CdLiNaO4Ti (I-4, no. 82), -1.5% equibiaxial strain in (001) by GGA-PBEsol → static dielectric constant 7.8
CdMg4S4Se (I-4m2, no. 119), -3% equibiaxial strain in (110) by r2SCAN meta-GGA → static dielectric constant 6.8